r²SCAN run on CuV3N in Pm-3m, no. 221 finished: E_form = -0.5 eV per atom